First-principles data

According to CCSD(T)//ωB97X-D3(BJ), the SiF3⁻ + O2CH channel of dissociative attachment to SiF3(O2CH) in the gas phase (remark: not checked against measurements) has a thermochemical threshold energy at 0 K of 3.21 eV. At the HSE06 on r2SCAN geometries level, an In atom (bonded to 5 O; 3.59 Å from the defect) at an O vacancy (charge 0; the missing O was bonded to 1 In and 2 Zn; nearest metals In at 1.7 Å, Zn at 1.7 Å, Zn at 2.6 Å, In at 3.5 Å and In at 3.6 Å) in amorphous InZnO_x (In/Zn = 5/1) (remark: such values missed their lab check, which had only other elements; a learned potential made the glass) shows a quadrupole coupling C_Q of ¹¹⁵In of -116 MHz.